With PBEsol ΔSCF on r2SCAN geometries, we obtain for O-site As (AsO) in sapphire (Al2O3) (charge +1, atom: Al with 4 O at 1.73 to 2.21 Å and 1 As at 2.21 Å, 2.2 Å from the defect) (remark: such values missed their lab check, which had only other elements) a ΔBE(Al 2p) vs. defect-free bulk of -0.34 eV.